Calculated properties

Calculations on an O atom (bonded to 3 In; 3.87 Å from the defect) at interstitial H (charge -1; as a hydroxyl; nearest metals In at 2.6 Å, In at 2.7 Å, In at 2.7 Å, In at 2.9 Å and In at 2.9 Å) in am-In₂O₃ with r²SCAN (remark: not checked against measurements; a learned potential made the glass; metals trap two of the electrons, and in HSE06 such forms are almost never as stable as charge +1; includes a lasting rearrangement of the glass; without the cell's charged background, about 0.2 eV higher per unit of positive charge; with the core hole its sign may differ) yield an initial-state O 1s core-level binding energy shift relative to the O average in the defect-free film of -0.41 eV and an initial-state O 1s core-level binding energy shift relative to the same atom in the defect-free structure of -0.17 eV.

Calculations on an O atom (bonded to 2 In, 1 Ga and 1 Zn; 3.84 Å from the defect) at an O vacancy holding one H (charge -1; as H on metal; the missing O was bonded to 1 In, 1 Ga and 1 Zn; nearest metals Ga at 1.8 Å, Zn at 1.9 Å, Zn at 2.5 Å, In at 2.7 Å and Ga at 3.6 Å) in amorphous In-Ga-Zn oxide (In:Ga:Zn = 2:1:2) with r²SCAN (remark: not checked against measurements; a learned potential made the glass; it may ionize in a larger cell; metals trap two of the electrons, and in HSE06 such forms are almost never as stable as charge +1; without the cell's charged background, about 0.2 eV higher per unit of positive charge; with the core hole its sign may differ) yield an initial-state O 1s core-level binding energy shift relative to the O average in the defect-free film of 0.23 eV and an initial-state O 1s core-level binding energy shift relative to the same atom in the defect-free structure of -0.19 eV.

With r²SCAN, we obtain for an O atom (bonded to 3 In and 1 Ga; to 2 In and 1 Ga without the defect; 2.42 Å from the defect) at interstitial H (charge -1; as H on metal; nearest metals In at 1.9 Å, In at 1.9 Å, Ga at 2.3 Å, In at 3.2 Å and Ga at 3.3 Å) in amorphous In-Ga-O with In:Ga = 2:1 (remark: not checked against measurements; a learned potential made the glass; usually not the lowest form at this charge; without the cell's charged background, about 0.2 eV higher per unit of positive charge; with the core hole its sign may differ) an initial-state O 1s core-level binding energy shift relative to the O average in the defect-free film of 0.67 eV and an initial-state O 1s core-level binding energy shift relative to the same atom in the defect-free structure of 0.23 eV.

With r²SCAN, we obtain for an O atom (bonded to 2 In and 2 Ga; 2.68 Å from the defect) at an O vacancy holding one H (charge -1; as H on metal; the missing O was bonded to 3 Ga; nearest metals Ga at 1.9 Å, Ga at 2.2 Å, Ga at 2.5 Å, Ga at 2.5 Å and Ga at 2.9 Å) in amorphous In-Ga oxide (In:Ga = 1:2) (remark: not checked against measurements; a learned potential made the glass; metals trap two of the electrons, and in HSE06 such forms are almost never as stable as charge +1; includes a lasting rearrangement of the glass; without the cell's charged background, about 0.2 eV higher per unit of positive charge; with the core hole its sign may differ) an initial-state O 1s core-level binding energy shift relative to the O average in the defect-free film of 0.10 eV and an initial-state O 1s core-level binding energy shift relative to the same atom in the defect-free structure of 0.06 eV.